Simulation summary

According to PBEsol, tetragonal CdSiSb2 (I-42d) has a calculated band gap of 0.2 eV.